| Formula | Case | Theory | Remark | Segregation energy from its most stable site in bulk Ru (negative if bound) [eV] |
|---|---|---|---|---|
| boron diffusion along the (10-13)[1-210] symmetric tilt grain boundary in hexagonal close-packed ruthenium | - | DFT-r2SCAN | this method missed its lab check | -1.98 |
| C diffusion along the coincidence interface of Ru(0001) with two sheets of graphene | cell matching 13:16, misorientation 13.9°, strain on graphene -1%/-1% | RPBE+D4 | the same calculation in r2SCAN missed its lab check; an idealized interface; its electronic state is unsure; its dispersion energy is unsure | -0.41 |